Calculated properties

Within M06-HF, Ba2Pb6Se5S3 (I4/mmm) is found to have a calculated bandgap of 6.36 eV.
A neutral Sc vacancy (10-fold site) in Sc7NiI12 (R-3) (40-atom cell) was studied in DFT (PBEsol), where its calculated energy gap between occupied and unoccupied states equals 0.000 eV.
Within r2SCAN+rVV10, ordered Hg0.2Zn0.8Te(010) (Imm2) (10.9 Å thick) is found to have an E_vac − E_VBM of 5.18 eV.
Within r2SCAN+D3(BJ)-ATM, InAl2P2Sb(010) (Imm2) (12.4 Å thick) is found to have an E_vac − E_CBM of 4.22 eV.
Within DFT-LDA, S_{P} (site 1 of 3) in Al2B6N5P3 (P3m1) (16.7% S-doped) (remark: doubtful) is found to have a total spin moment per cell of 0.166 μB and a maximum site-projected spin moment of 0.013 μB.
Within r2SCAN meta-GGA, B5N4P (Imm2) is found to have a cell length a of 2.692 Å, a lattice parameter b of 13.60 Å, a c-axis length of 3.804 Å, a mass density of 3.364 g/cm3, an average distance from each atom to its closest neighbor of 1.609 Å and a mean B–neighbor distance (3 nearest neighbors) of 1.622 Å.
Sc_{Ti} in TiAuAl (F-43m) (sublattice concentration 1/8) was studied in PET-OMat-S+D3(BJ) (machine-learned potential), where its energy of substitution equals -0.57 eV.
Within r2SCAN meta-GGA, the (100) surface of Cd2OSe (Pnma) (12.0 Å film) is found to have an E_vac − E_CBM of 4.65 eV.
Nb_{Ta} in wolframite-type ScTaO4 (P2/c) (sublattice concentration 1/4) was studied in r2SCAN meta-GGA (remark: doubtful), where its energy of substitution equals 0.71 eV.
Within r2SCAN meta-GGA, V_{Sn}^× in Sn3Sb4 (P-43m) (28-atom supercell, Sb-rich conditions) (remark: doubtful: it includes the strain energy of another functional's geometry) is found to have an energy of formation of 2.25 eV.
Within r2SCAN meta-GGA, As substituting for Te (site 2 of 3) in Mg3Cd2ZnTe6 (P-4m2) (1 in 24) is found to have an energy of substitution of 1.88 eV.
The (100) surface of AgZnPO4 (I-4) (10.2 Å film) was studied in r2SCAN+rVV10, where its E_vac − E_CBM equals 4.69 eV.